Calculated properties

Calculations on the reaction AsH3 → AsH2* + H* (with the H going to the surface's O, opening one of the surface's Si-O bonds) on methylated amorphous SiO<sub>2</sub> with 2.8 Si-CH<sub>3</sub>/nm² and 1.4 OH/nm² (model of SiOCH) (1.45 nm² cell, gas at 10 Pa) with transition-state theory on optB88-vdW//r²SCAN+rVV10 (remark: r2SCAN+rVV10 missed its lab check on sticking probabilities; a lower path may exist; one patch of a glass that a learned potential made; the slab may have a lower form; with estimated vibrations) yield a lg(k/s⁻¹) for the reaction starting from the adsorbed state, 250 °C of -14.7.